Computed values

At the DFT-PBEsol level, an atomically thin sheet of gallium(II) sulfide (on the lattice of GaSe) shows an average nearest-neighbour interatomic distance of 2.394 Å, a height difference Δz between the highest and lowest atoms of 4.484 Å and an avg. NN distance at the S site (3 neighbors) of 2.394 Å.

At the DFT-PBE level, ZrTaSi2 (space group Pmm2) shows a ΔE_f of -0.36 eV atom⁻¹.

At the DFT-PBEsol level, orthorhombic BaGdSi4 (space group Immm) (+2% biaxial strain in the (010) plane) shows a DOS within ~0.2 eV of E_F of 0.539 states/eV per atom, a spin polarisation in the vicinity of the Fermi level of -21.04 %, a largest local magnetic moment (spin contribution) of 6.736 μ_B, a strain energy of 7.012 meV atom⁻¹ and an average in-plane stress (σ_xx + σ_yy)/2 (tensile > 0) of 2.445 GPa.

At the DFT-PBE level, monoclinic PbSi2N4 (space group Cc) shows a cell volume per atom of 12.1 Å^3/atom.

According to DFT-PBEsol, monoclinic ZnMnTe2 (space group Cm) (on the lattice of CdMnTe2) has a magnetic moment of 0.00 μ_B/atom.

At the DFT (r2SCAN) level, tetragonal CsNa3V2F12 (space group P-4m2) shows a largest local magnetic moment (spin contribution) of 0.960 μ_B.

According to DFT-PBEsol, hexagonal BaZnCO3F2 (space group P63/m) (-3% biaxial strain in the (10-10) plane) has a strain energy of 8.872 meV atom⁻¹ and an average in-plane stress (σ_xx + σ_yy)/2 (tensile > 0) of -3.677 GPa.

At the DFT-PBEsol level, trigonal ScBAlN3 (space group P3m1) shows a cell volume per atom of 10.1 Å^3/atom.

According to hybrid DFT (HSE06), tetragonal Mn3IrP (space group P-4m2) has a magnetic moment of 0.00 μ_B/atom.

According to HSE06@PBE, cubic sodium niobate has a theoretical bandgap of 3.53 eV. Measurements on NaNbO3 (Pm-3m) find an optical gap of 3.29 eV (cubic, powder, polymerised gel synthesis, UV-visible absorption).

According to DFT-PBEsol, cubic SiC7 (space group P-43m) has a static ε_r of 7.2.

At the PET-MAD-S 1.6 (machine-learned potential) level, CuPt-ordered Ga2AsSb (space group R3m) shows a softest optical mode frequency at q = 0 (negative if unstable) of 55.45 cm^-1.

According to DFT-PBEsol, rhombohedral Li2BiSbO6 (space group R3) (+1.6% biaxial strain in the (0001) plane, other dimensions held) has a strain energy of 4.665 meV atom⁻¹ and an average in-plane stress (σ_xx + σ_yy)/2 (tensile > 0) of 4.270 GPa.

At the DFT-PBE level, orthorhombic In5P2As2Sb (space group Imm2) shows a distance from P to its farthest first-shell neighbor of 2.625 Å.

At the DFT-PBE level, tetragonal Si3C2Sn (space group I-4m2) shows a lattice parameter a of 3.061 Å, a c of 19.94 Å, a density of 4.035 g cm⁻³, an average nearest-neighbour interatomic distance of 2.083 Å, a minimum first-shell coordination distance d_min of Si of 1.884 Å and a distance from Si to its farthest first-shell neighbor of 1.893 Å.

At the DFT-PBEsol level, an atomically thin sheet of BiSbTe3 (+1% biaxial strain in its plane) shows a CBM depth below vacuum of 4.57 eV.